Simulation summary

Crystal, Case, Theory, Ni-Cl distance in the transition state (breaking bond) [Å], Magnitude of the transition state's imaginary frequency (rigid slab) [cm-1], Zero-point correction to the forward barrier [eV]
the reaction NiCl2* → NiCl* + Cl* on Al/Ni-terminated NiAl(110) precovered with 12.8 Al per nm², 0.94 nm² cell, rev-vdW-DF2, 2.62, 82, -0.02